Computed values

Compound, System, Theory, Remark, Bond length O-C [Å], Hydrogen-bond length from H to its acceptor (accepted from O) [Å], Height above the adsorbate-free surface's top heavy atom [Å]
(101) surface of α-cristobalite SiO₂ bearing 2.4 trimethylsiloxy and 2.4 OH groups per square nanometer, "O atom (in a molecule with no bond to the surface; bonded to C; accepting an H bond from O) of intact adsorbed benzaldehyde, surface coverage 0.61 nm⁻²", r2SCAN+rVV10, "one of several forms of this termination; at best metastable, as a reacted form is lower", 1.22, 1.67, -1.2